Simulation summary

- amorphous Si3N4 with 4.3 NH2 and 4.3 NH per nm², reaction N-H* + hexyne → N-(hexyne·H)* (hexyne = 3-hexyne), 1.16 nm² cell: HSE06-D3(BJ)//r2SCAN+rVV10 (remark: not checked against measurements; its edge-sharing tetrahedra may be unusually reactive; one patch of a glass that a learned potential made; the slab has a lower form) energy of the adsorbed products relative to the separated reactants -1.65 eV
- the reaction SiH* → H* + Si* on Mo(110) precovered with 14.3 Si per nm², 1.12 nm² cell: rev-vdW-DF2 (remark: not checked against measurements; the surface itself rearranges; the layer rearranges into a higher form than its reference, and a lower one may exist) reaction energy with each species adsorbed separately -0.25 eV
- RuO(OH)(ads) → RuO(ads) + OH(ads) on Ru(10-11): r2SCAN+rVV10//rev-vdW-DF2 (remark: this method puts whole depositions too far uphill) reaction energy with each species adsorbed separately 0.07 eV
- bare Cu(111), reaction Ru(tmm)(CO)3 → Ru(tmm)(CO)2* + CO* (Ru(tmm)(CO)3 = tricarbonyl(trimethylenemethane)ruthenium) at a full inhibitor layer of pyridine (bound by pyridine → C5H4N* + ½ H2; 4.7 per nm²), 1.48 nm² cell: optB88-vdW//r2SCAN+rVV10 (remark: not checked against measurements; a surface atom is drawn up, over an unknown barrier) energy of the adsorbed products relative to the separated reactants 1.33 eV
- a-SiO2 with a surface OH coverage of 4.1 per nm², reaction O-H* + Ru(tmm)(CO)3 → O-Ru(CO)3(tmm·H)* (Ru(tmm)(CO)3 = tricarbonyl(trimethylenemethane)ruthenium) at a full inhibitor layer of trimethoxy(phenyl)silane (bound by SiPh(OMe)3 + H* → SiC8H11O2* + CH4O; 2.1 per nm²), less one molecule per cell,, 1.45 nm² cell: rev-vdW-DF2//r2SCAN+rVV10 (remark: not checked against measurements; one patch of a glass that a learned potential made; the reference layer relaxed to a lower form; the slab has a lower form) energy of the adsorbed products relative to the separated reactants -0.42 eV
- reaction between surface-bound NH3 and one fluorine adatom that leaves NH2 and HF adsorbed on the Si-terminated (10-11) face of hexagonal MoSi2: optB88-vdW//rev-vdW-DF2 (remark: not checked against measurements) reaction energy with each species adsorbed separately 0.71 eV
- the reaction Ta(NH2)Cl2* → Ta(NH2)Cl* + Cl* on N-terminated ε-TaN(10-11): r2SCAN+rVV10//rev-vdW-DF2 (remark: this method puts whole depositions too far uphill) reaction energy with each species adsorbed separately -0.54 eV
- the reaction SiClCH3* → SiCH3* + Cl* on Ni(111): r2SCAN+rVV10//rev-vdW-DF2 (remark: not checked against measurements) reaction energy with each species adsorbed separately -0.59 eV
- surface reaction SiOCH3* → CH3O* + Si* on the Si-terminated NbSi2(10-12) surface: RPBE//rev-vdW-DF2 (remark: not checked against measurements) reaction energy with each species adsorbed separately 0.11 eV
- surface step CHCHCH* + O* → CHCHC* + OH* on the (211) face of rhodium: RPBE//rev-vdW-DF2 (remark: not checked against measurements) reaction energy with each species adsorbed separately -0.72 eV
- dissociation of adsorbed cyclo[CH(CH3)CH2CH2CH2CH2] into cyclo[C(CH3)CH2CH2CH2CH2]* and H* on Ir(211): rev-vdW-DF2 (remark: not checked against measurements) reaction energy with each species adsorbed separately -0.68 eV
- Si2Cl6(a) → SiCl2SiCl3(a) + Cl(a) on Si-terminated CoSi2(111) predosed to a coverage of 2.7 Co atoms/nm², 1.12 nm² cell: RPBE//rev-vdW-DF2 (remark: not checked against measurements; an adsorbate has partly split) reaction energy with each species adsorbed separately -1.30 eV